Q: What does PW91 give for InBi (indium bismuthide) (R-3m, No. 166) (remark: doubtful: it includes the strain energy of another functional's geometry)?
A: The total energy with respect to the F-43m structure is 77.06 meV per atom.

Q: What does RPBE give for ordered In0.5Al0.5Sb (P-4m2, No. 115)?
A: The total energy with respect to the F-43m structure is -6.15 meV per atom.